First-principles data

Crystal & Case & Functional & Remark & Result \\
\hline
V_O with NH added near the interface between amorphous HfO$_2$ and monolayer WSe$_2$ & 2.0 Å from interface 1 on the amorphous HfO$_2$ side & r²SCAN+rVV10 & one site in one model; one charge is only metastable; the passivant doesn't stay bonded at the defect; the same calculation in HSE06 missed its lab check & energy separation from the monolayer WSe$_2$ VBM up to the (0/-1) transition level 3.80 eV; energy separation from the monolayer WSe$_2$ VBM up to the (-1/-2) transition level -0.14 eV \\
O vacancy near the interface of amorphous Al$_2$O$_3$ on monolayer WSe$_2$ & layer: amorphous Al$_2$O$_3$, distance from interface 2: 3.8 Å, bonded atoms: 3 Al & HISS & one site in one model; a metastable level in HSE06; a nearby site is lower; a lower state of another sort isn't counted; the same calculation in HSE06 missed its lab check & energy separation from the monolayer WSe$_2$ VBM up to the (+1/0) transition level 1.60 eV \\
an N vacancy near the interface of h-BN on monolayer WSe2 & 1.9 Å into the h-BN from interface 1, at a site bonded to 3 B & HSE06+D3(BJ) & one site in one model; includes a wider rearrangement of the stack; not converged with the cell's size; this method missed its lab check & energy separation from the monolayer WSe$_2$ VBM up to the (+1/0) transition level 1.67 eV; (+1/0) CTL below the CBM of monolayer WSe$_2$ 0.08 eV; transition level above valence band of h-BN (+1/0) 3.19 eV; transition level below conduction band of h-BN (+1/0) 2.33 eV \\